Computed values

GGA-PBEsol gives PtBaSi2P(1 0 5) surface (I4mm) a surface energy of 1.0 J m-2.
r²SCAN predicts that ZnCa2As2(1 0 1) surface (Pm) (remark: may be polar) has a surface energy of 0.8 J m-2.
r²SCAN+rVV10 predicts that GaCsSb2(1 0 0) surface (Pna21) has a surface energy of 0.3 J m-2.
r²SCAN predicts that YbBO3(3 0 -1) surface (C2/c) has a surface energy of 1.0 J m-2.
r²SCAN gives Pt8Y8O27(0 1 1) surface (Pmm2) (remark: may be polar) a surface energy of 1.5 J m-2.
r²SCAN predicts that Bi3O3S(21-31) surface (P-31m) (remark: perhaps lowered by a distortion) has a surface energy of 0.2 J m-2.
r²SCAN+D4 gives the (0 1 -1) surface plane of Ag(C3H4N2)2(BF4) (P-1) a surface energy of 0.1 J m-2.
r²SCAN+D4 predicts that 3R-MoS2(0001) surface has a surface energy of 0.2 J m-2.
r²SCAN+D4 gives CdS2(10-15) surface (P63/mmc) (remark: perhaps lowered by a distortion) a surface energy of 0.2 J m-2.
r²SCAN predicts that the (100) surface of AgCdSCl (P4/mmm) (remark: perhaps lowered by a distortion) has a surface energy of 0.3 J m-2.
GGA-PBEsol gives OsB(11-20) surface (P-6m2) a surface energy of 3.8 J m-2.
r²SCAN gives SnLu7Li4K3O16(11-20) surface (R3m) a surface energy of 1.1 J m-2.
r²SCAN gives LuScPdB3C3Bi(01-18) surface (R3) a surface energy of 1.6 J m-2.
r²SCAN+rVV10 predicts that As6S4(2 1 0) surface (P-4m2) has a surface energy of 0.1 J m-2.
r²SCAN predicts that SnAl2Ga3KP6(0001) surface (P3m1) (remark: may be polar) has a surface energy of 0.6 J m-2.
r²SCAN gives BeCu2Sr(11-26) surface (R-3m) a surface energy of 1.0 J m-2.
r²SCAN gives VTaNiO6(0 1 0) surface (C2/m) a surface energy of 0.9 J m-2.
r²SCAN+rVV10 gives the (0001) surface of SnSeS (R3m) a surface energy of 0.1 J m-2.
r²SCAN+rVV10 gives Cd3Mg5Ag2I18(2 0 -1) surface (C2) (remark: perhaps lowered by a distortion) a surface energy of 0.2 J m-2.
r²SCAN predicts that the (0001) surface of Sc2TiB4S (P-6m2) has a surface energy of 1.7 J m-2.
r²SCAN gives Ga2Se5(1 2 1) surface (I4/m) a surface energy of 0.2 J m-2.
r²SCAN gives Cd4HgMg4S9(11-22) surface (P3m1) (remark: perhaps lowered by a distortion) a surface energy of 0.6 J m-2.
r²SCAN predicts that NbTiCdAgO6(01-15) surface (R3) has a surface energy of 1.0 J m-2.
r²SCAN gives Ti3ZnBi2Sr2O12(0 0 1) surface (Cmm2) (remark: may be polar) a surface energy of 1.0 J m-2.